{"formula": "amorphous SiCN:H with a hydrogen content of 39 at.% (simulation cell Si36N22C28H54)", "case": "reaction Si-C + H2 → Si-H + H-C of one molecule with one Si-C bond, at one 1.92 Å bond picked for a low transition state, with the attacked Si bonded to 2 N and 2 C, and the leaving C to 1 H and 3 Si at angles of 93°, 102° and 146° to the bond", "xc": "r2SCAN+rVV10", "remark": "the glass is a bond-switching model; other bonds change too", "change in zero-point energy from the isolated gas molecule and empty glass to the transition state [eV]": 0.10}
{"formula": "OH-terminated amorphous Al2O3 (7.2 OH nm⁻²)", "case": "reaction O-H* + InCp → O-In* + CpH (InCp = (cyclopentadienyl)indium), 1.11 nm² cell", "xc": "r2SCAN+rVV10", "remark": "one patch of a glass that a learned potential made; the slab has a lower form", "ZPE(TS) − ZPE(separated reactants) [eV]": -0.12}
{"formula": "amorphous SiBCN with 8% H (modelled as Si28B24N54C8H10)", "case": "reaction Si-N + HF → Si-F + H-N of one molecule with one Si-N bond, at one 1.8 Å bond picked for a low transition state, with the attacked Si bonded to 3 N and 1 C, and the leaving N to 3 Si at angles of 100° and 107° to the bond", "xc": "r2SCAN+rVV10", "remark": "the glass is a bond-switching model; this glass's gap and easiest reactions may be those of defects; the attacked bond doesn't fully break", "change in zero-point energy from the isolated gas molecule and empty glass to the transition state [eV]": 0.04, "zero-point contribution to the energy of reaction (referenced to the isolated molecule and pristine glass) [eV]": 0.13}
{"formula": "SiO2(101) (α-cristobalite, 4.9 single silanols/nm²)", "case": "reaction O-AlMe2* + OH → O-AlMe(OH)* + Me (ligand's substitution by a radical; following O-H* + AlMe3 → O-AlMe2* + CH4; the grafted Al is bonded to one O and one OH of the surface), 1.63 nm² cell", "xc": "r2SCAN+rVV10", "zero-point energy of the transition state relative to that of the isolated reactants [eV]": 0.03, "zero-point energy correction to the reaction energy (separated reactants to separated products) [eV]": -0.02}
{"formula": "Si(111), with one H on each top Si atom", "case": "etch step (*Si)2SiBr2 + Br(g) → (*Si)SiBr3 + *Si• (Br• breaking the Si-Si back bond; once the site has reacted with 1 HBr), 1.15 nm² cell", "xc": "r2SCAN+rVV10", "remark": "its electronic state is in doubt; the saddle covers only a later part of the step; without the halogen atom's spin-orbit coupling", "zero-point correction to the apparent activation barrier, measured from the separated reactants [eV]": -0.01}